Calculated properties

An Al_Cu center in orthorhombic Ba2 Cu1 O3 (Immm, orthorhombic) (1 in every 5 substituted) was studied in PBEsol+DMFT (remark: doubtful: the run may have ended in a false, metastable or unconverged electronic or spin state), where its largest lasting moment of a d shell in the paramagnet equals 0.021 μB and its largest instantaneous moment of a d shell equals 0.323 μB.

Within PBEsol+DMFT, tetragonal B2 Mo2 Ta1 (P4/mbm, tetragonal) is found to have a largest lasting moment of a d shell in the paramagnet of 0.068 μB, a largest instantaneous moment of a d shell of 1.708 μB and a mass enhancement of the quasiparticles of 1.056.

Within PBEsol+DMFT, SrNi3Si2 (P63/mmc) is found to have a largest lasting moment of a d shell in the paramagnet of 0.069 μB and a largest instantaneous moment of a d shell of 0.990 μB.

Within PBEsol+DMFT, the (10-10) surface of RuIr2Co2 (P-3m1) (4.6 Å film) is found to have a largest lasting moment of a d shell in the paramagnet of 1.692 μB, a largest instantaneous moment of a d shell of 1.897 μB and a mass enhancement of the quasiparticles of 3.646.

Within PBEsol+DMFT, the (100) surface plane of tetragonal Al1 Ca1 Ir2 Nb1 (I-4m2, tetragonal) (8.3 Å thin film) is found to have a largest lasting moment of a d shell in the paramagnet of 0.420 μB, a largest instantaneous moment of a d shell of 1.805 μB and a mass enhancement of the quasiparticles of 1.127.

Within PBEsol+DMFT, a Ga_Si center (5-fold site) in tetragonal Ir4 La2 Si3 V1 (P-4m2, tetragonal) (1 in every 9 substituted) is found to have a largest lasting moment of a d shell in the paramagnet of 0.556 μB and a largest instantaneous moment of a d shell of 1.894 μB.

tetragonal Au1 Br6 Cs2 Mn1 (I4/mmm, tetragonal) was studied in PBEsol+DMFT, where its largest lasting moment of a d shell in the paramagnet equals 4.368 μB and its largest instantaneous moment of a d shell equals 4.443 μB.

Within PBEsol+DMFT, the (110) surface plane of LiMgPdSn-type CrFeCoGe (4.0 Å thin film) is found to have a largest lasting moment of a d shell in the paramagnet of 2.632 μB and a largest instantaneous moment of a d shell of 3.167 μB.

Pt8Ni (I4/mmm) was studied in PBEsol+DMFT, where its largest lasting moment of a d shell in the paramagnet equals 0.566 μB, its largest instantaneous moment of a d shell equals 1.064 μB and its mass enhancement of the quasiparticles equals 1.304.

A neutral Va_Co center in tetragonal ordered MnFeCoGa0.5Al0.5 (P-4m2, tetragonal) (32 atoms/cell) was studied in PBEsol+DMFT, where its largest lasting moment of a d shell in the paramagnet equals 2.901 μB and its largest instantaneous moment of a d shell equals 3.216 μB.

Within PBEsol+DMFT, the (010) surface plane of orthorhombic Ag2 Fe1 La5 (Pbam, orthorhombic) (12.2 Å thin film) is found to have a largest lasting moment of a d shell in the paramagnet of 0.127 μB, a largest instantaneous moment of a d shell of 1.708 μB and a mass enhancement of the quasiparticles of 1.031.

Within PBEsol+DMFT, tetragonal Al1 Hf1 Pt1 Rh1 (I-4m2, tetragonal) is found to have a largest lasting moment of a d shell in the paramagnet of 0.033 μB and a largest instantaneous moment of a d shell of 1.189 μB.